DFT results

compound  theory  remark  shortest Cl–Sc bond length between adsorbate and surface [Å]  minimum Si-Si bond length between adsorbate and surface [Å]  shortest Si–Sc bond length between adsorbate and surface [Å]  shortest Br–Sc bond length between adsorbate and surface [Å]  Cl–Si bond length in the adsorbate [Å]  Si–Br bond length in the adsorbate [Å]
SiBrCl adsorbed on Sc/Si-terminated ScSi(010) (axes c < a < b)  rev-vdW-DF2  some starts fell apart, so it may be short-lived  2.69  2.40  3.13  2.89  2.56  2.74